Calculated properties

- Ge, point defect Nb_Ge, at the measured lattice, charge -1, spin 1, about Td symmetry, nucleus: Nb with 4 Ge at 2.53 Å, part of the defect and with the most spin: PBEsol on HSE06 geometries Voronoi spin population of the atom 1.401 electrons
- ordered Hf0.5Zr0.5O2 [#7], point defect Au_Hf, polar orthorhombic phase, Hf and Zr in alternate (001) planes, charge 0, spin 1/2, about C1 symmetry, nucleus: Hf with 7 O at 2.05 to 2.25 Å, 4.56 Å from the atom with the most spin: PBEsol on HSE06 geometries Voronoi spin population of the atom 0.000 electrons
- C [Fd-3m], B on C's site next to interstitial C, charge 0, spin 1/2, about Cs symmetry, nucleus: C with 2 C at 1.25 to 1.35 Å and 1 B at 1.54 Å, part of the defect and with the most spin: r2SCAN on HSE06 geometries Voronoi spin population of the atom 0.665 electrons
- anatase (TiO2), point defect Mn_Ti, charge +1, spin 2, about Cs symmetry, nucleus: Ti with 6 O at 1.91 to 1.99 Å, 3.0 Å from the atom with the most spin: HSE (remark: a lower, rearranged state exists; a state with opposed spins is lower; the ground state is unsure) Voronoi spin population of the atom 0.006 electrons, s-orbital spin population in the atom's PAW sphere 0.001 electrons, p-orbital spin population in the atom's PAW sphere 0.001 electrons, d-projected spin magnetization within the atom's PAW sphere 0.005 electrons
- A-type La2O3, point defect Co_La, charge -2, spin 1, about C1 symmetry, nucleus: Co with 3 O at 1.91 to 2.29 Å and 2 La at 3.08 to 3.10 Å, part of the defect and with the most spin: PBEsol on HSE06 geometries Voronoi spin population of the atom 1.891 electrons
- InP, point defect Si_P, charge 0, spin 1/2, about Cs symmetry, nucleus: In with 3 P at 2.55 to 2.59 Å and 1 Si at 2.56 Å, 2.56 Å from the atom with the most spin, mean of 2 alike: DD-PBE0 on HSE06 geometries (remark: sensitive to the k-mesh) Voronoi spin population of the atom 0.012 electrons
- 4H-SiC, C_Si-Cl_C complex, 4H polytype, charge +2, spin 1/2, on the hexagonal site of Si and the quasi-cubic site of C, about Cs symmetry, nucleus: C with 4 Si at 1.88 to 1.89 Å, 4.35 Å from the atom with the most spin, mean of 2 alike: r2SCAN on HSE06 geometries Voronoi spin population of the atom 0.017 electrons
- GaAs, point defect Mn_Ga, charge -1, spin 5/2, about Td symmetry, nucleus: Mn with 4 As at 2.51 Å, part of the defect and with the most spin: HSE Voronoi spin population of the atom 4.705 electrons, s-orbital spin population in the atom's PAW sphere 0.039 electrons, p-orbital spin population in the atom's PAW sphere 0.066 electrons, d-projected spin magnetization within the atom's PAW sphere 4.281 electrons
- monoclinic HfO2, In_Hf-Li_i complex, charge +1, spin 1/2, about C1 symmetry, nucleus: Hf with 7 O at 2.05 to 2.24 Å, 3.56 Å from the atom with the most spin: DD-PBE0 on HSE06 geometries Voronoi spin population of the atom -0.005 electrons
- β-Ga2O3 [C2/m], Li on Ga's site next to Zr on Ga's site, charge +1, spin 1, on the Ga site with 4 O at a mean 1.84 Å and the Ga site with 6 O at a mean 2.00 Å, about C1 symmetry, nucleus: Zr with 6 O at 2.03 to 2.17 Å, part of the defect, 4.85 Å from the atom with the most spin: HSE Voronoi spin population of the atom 0.000 electrons
- rutile SnO2, Ga_Sn-Ta_Sn complex, charge +1, spin 1/2, about Cs symmetry, nucleus: Sn with 6 O at 2.05 to 2.09 Å, 4.73 Å from the atom with the most spin, mean of 2 alike: PBEsol on HSE06 geometries Voronoi spin population of the atom -0.001 electrons
- β-Si3N4 [P63/m], Hf on Si's site next to Si on N's site, charge 0, spin 1/2, on the N site with 3 Si at a mean 1.74 Å, about C1 symmetry, nucleus: Si with 4 N at 1.71 to 1.73 Å, 5.14 Å from the atom with the most spin: HSE Voronoi spin population of the atom 0.004 electrons, s-orbital spin population in the atom's PAW sphere 0.001 electrons, p-orbital spin population in the atom's PAW sphere 0.002 electrons, d-projected spin magnetization within the atom's PAW sphere 0.001 electrons
- Si, Au_Si-Te_Si complex, charge 0, spin 1/2, about Cs symmetry, nucleus: Si with 4 Si at 2.36 to 2.37 Å, 3.81 Å from the atom with the most spin, mean of 2 alike: HSE Voronoi spin population of the atom 0.043 electrons, s-orbital spin population in the atom's PAW sphere 0.003 electrons, p-orbital spin population in the atom's PAW sphere 0.010 electrons, d-projected spin magnetization within the atom's PAW sphere 0.004 electrons
- ZnO, Ag_Zn-H_i complex, charge +1, spin 1/2, about Cs symmetry, nucleus: Zn with 4 O at 1.94 to 2.01 Å, 3.03 Å from the atom with the most spin, mean of 2 alike: DD-PBE0 on HSE06 geometries (remark: sensitive to the k-mesh) Voronoi spin population of the atom 0.006 electrons
- HfSiO4 [#141], point defect Mn_Hf, charge -1, spin 2, about C2v symmetry, nucleus: Si with 4 O at 1.63 to 1.64 Å, 3.62 Å from the atom with the most spin, mean of 2 alike: DD-PBE0 on HSE06 geometries Voronoi spin population of the atom 0.003 electrons
- Si2N2O [Cmc21], Co on Si's site, charge 0, spin 5/2, about C1 symmetry, nucleus: Co with 1 O at 1.78 Å and 3 N at 1.81 to 1.84 Å, part of the defect and with the most spin: r2SCAN on HSE06 geometries Voronoi spin population of the atom 3.083 electrons